1. bare (001) surface of C54-TiSi2, surface Ti atom (bonded to 8 Si, and to Cl and Mo of the adsorbate; level with the adsorbate-free surface's top heavy atom; one of 2 alike) beside reacted MoCl5 (split into Cl3Mo (on Si and Ti) and 2 × Cl (on Ti)), areal coverage of 0.64 per square nanometer: RPBE ΔSCF on r2SCAN+rVV10 geometries (remark: its lab check passed, but had no case like this; the thin slab distorts; the surface is metastable, as it has a lower form; may be in another magnetic state; its calibration, in a metal, may not carry over; other products may be lower; may include a change of magnetic state) Ti 2p3/2 core-level binding energy relative to EF (calibrated against one experimental peak) 453.88 eV
2. hydroxylated anatase TiO2(001), with 4.7 terminal OH per nm², surface Ti atom (bonded to 5 O, and to O of the adsorbate; 1.5 Å below the adsorbate-free surface's top heavy atom) beside intact adsorbed BuPO3H2, coverage 0.78 per nm²: r2SCAN ΔSCF on r2SCAN+rVV10 geometries (remark: its lab check passed, but had no case like this; the real surface's full reconstruction is left out; its calibration, in a metal, may not carry over; less sure for a transition metal in a compound) Ti 2p3/2 core-level binding energy (CLBE, from the surface's pre-adsorption vacuum level, aligned to one measured peak) 463.64 eV